Simulation summary

| Compound | Space group | Theory | μ0M [T] | Spin polarization of the density of states at the Fermi level [%] |
|---|---|---|---|---|
| TiPuI4 | C2/m | r2SCAN+U+rVV10 | 0.41 | 100 |
| NaCeZrS4 | Imma | r2SCAN+rVV10 | 0.063 | 79 |
| Y5PtIn4 | P4/mmm | r²SCAN | 0.007 | -1 |
| Ni5Rh4Zn | C2/m | r²SCAN | 0.67 | -55 |